compound & system & theory & normal kinetic energy of the H atom at 1.88 fs [eV] & normal kinetic energy of the H atom at 3.95 fs [eV] & normal kinetic energy of the H atom at 6.54 fs [eV] & normal kinetic energy of the H atom at 10.15 fs [eV] & normal kinetic energy of the H atom at 14.98 fs [eV] & normal kinetic energy of the H atom at 22.2 fs [eV] \\
\hline
HF-treated Si(110) (starting termination of one H per top Si, uptake of 1.6 HF per nm²) & recoil ejection of H from the surface, single trajectory, H bonded to 1 surface Si atom and 0.71 Å lower than the highest atom, given 4.434 eV of kinetic energy along the outward normal, 1.25 nm² supercell, T = 0 K & r²SCAN molecular dynamics & 4.01 & 2.79 & 1.40 & 0.65 & 0.35 & 0.21 \\